Calculated properties

TaSi2 growth by thermal ALD on the silicon-terminated (10-12) surface of TaSi2 with Ta((CH3)3CN)(N(CH3)2)3 as the first precursor and SiH2I2 as the second, doses: 10 Pa for 2 s then 100 Pa for 10 s, with 5 s purges
functional: a mean-field microkinetic model on r2SCAN+rVV10//rev-vdW-DF2 (worse than guessing on published processes)
remark: this model missed its lab check; growth from the precursor alone may be false; the model has no sink for the precursor's carbon, so any that stays limits growth; some by-products' volatility is assumed; saturation is unsure, as dense layers rebuild the surface; no growth of TaSi2, with solid Si3N4 favoured; that may be false, as this functional puts deposition too far uphill; not yet steady
net Si atom uptake per ALD cycle at 300 °C: 0.0078 atoms/nm²
net Ta atom uptake per ALD cycle at 300 °C: 0.00 atoms/nm²
net Si atom uptake per ALD cycle at 400 °C: 0.0060 atoms/nm²
net Ta atom uptake per ALD cycle at 400 °C: 0.00 atoms/nm²

thermal ALD of TiSi2 on Si-terminated C54-TiSi2(111) from Ti(CH3CH(CH3)O)4, then SiHCl3, then H2, doses: 10 Pa for 2 s then 100 Pa for 10 s then 100 Pa for 10 s, with 5 s purges
functional: a mean-field microkinetic model on rev-vdW-DF2 (worse than guessing on published processes)
remark: this model missed its lab check; the model has no sink for the precursor's carbon, so any that stays limits growth; saturation is unsure, as dense layers rebuild the surface; etching, with solid TiC favoured; that may be false, as this functional puts deposition too far uphill; the amount may depend on the film's assumed reach; not yet steady
net Si atom uptake per ALD cycle at 200 °C: -0.74 atoms/nm²
net Ti atom uptake per ALD cycle at 200 °C: -0.37 atoms/nm²

W(CH3)6/SiH2Cl2 thermal ALD of WSi2 (W(CH3)6 dosed first) on Si-terminated t-WSi2(112) (t = tetragonal), doses: 10 Pa for 2 s then 100 Pa for 10 s, with 5 s purges
functional: a mean-field microkinetic model on rev-vdW-DF2 (worse than guessing on published processes)
remark: this model missed its lab check; growth from the precursor alone may be false; the model has no sink for the precursor's carbon, so any that stays limits growth; some by-products' volatility is assumed; saturation is unsure, as dense layers rebuild the surface; self-limited growth, off the film's composition, with solid C favoured
net Si atom uptake per ALD cycle at 400 °C: 0.41 atoms/nm²
net W atom uptake per ALD cycle at 400 °C: 0.76 atoms/nm²